DFT results

1. defect complex V_O + 2 F near the heterointerface of an amorphous La₂O₃ film on amorphous SiO₂, 0.5 Å into the a-La₂O₃ from interface 1: TASK (remark: one site in one model; a metastable level in HSE06; the same calculation in HSE06 missed its lab check) -1/-2 trap level above the valence band edge of amorphous La₂O₃ 2.33 eV
2. near-interface oxygen vacancy in a-La₂O₃/a-HfO₂, layer: amorphous HfO₂, distance from interface 1: 3.2 Å, bonded atoms: 4 Hf: HISS (remark: one site in one model; a metastable level in HSE06; the same calculation in HSE06 missed its lab check) +1/0 trap level above the valence band edge of amorphous La₂O₃ 3.88 eV